monoclinic ReWSe4 (space group Cm), sheet, 1 layer; PBE+D3(BJ); theoretical band gap 0.0 eV
tetragonal HfO2 (space group P42/nmc), La atom occupying a Hf lattice site (La_Hf), under +0.75% of biaxial strain in the (001) plane, 1 in 8; r²SCAN+rVV10; theoretical widest DOS gap near the Fermi level EF 5.024 eV; theoretical occupied-unoccupied gap 0.000 eV [experiment: undoped HfO2 (amorphous): band gap = 5.7 eV (electron energy loss spectroscopy)]